First-principles data

1. zinc-blende GaAs (space group F-43m), As on Ga's site next to O on As's site, charge 0, spin 1/2, about C3v symmetry, nucleus: As with 4 Ga at 2.45 to 2.51 Å, 4.54 Å from the atom with the most spin, mean of 6 alike: HSE06 hybrid DFT (remark: this charge is never the stable one; the cell is far too small for this state; the isotropic part lacks core polarization; in a test radical the isotropic part was over 25% off the all-electron value) ⁷⁵As isotropic hyperfine coupling constant a_iso 74.8 MHz, ⁷⁵As dipolar hyperfine coupling A_dip (A∥ = A_iso + 2A_dip) 2.85 MHz